Q: What does HSE06 give for YNiB2 in Amm2 (+2.25% uniaxial strain along [100]) (remark: without LO-TO splitting)?
A: The maximum zone-center phonon frequency (no LO-TO splitting) is 1030 1/cm.

Q: What does PBEsol give for monoclinic KRbAl$_2$S$_4$ in Pm, No. 6 (remark: without LO-TO splitting)?
A: The maximum zone-center phonon frequency (no LO-TO splitting) is 531 1/cm.

Task: estimate the PBEsol result for RuCu2Al3 in P-3m1 (remark: without LO-TO splitting).
Answer: maximum zone-center phonon frequency (no LO-TO splitting) 331 1/cm

Q: What does SG4 give for rhombohedral Ti$_2$W$_3$ in R-3m, No. 166 (remark: without LO-TO splitting)?
A: The maximum zone-center phonon frequency (no LO-TO splitting) is 278 1/cm.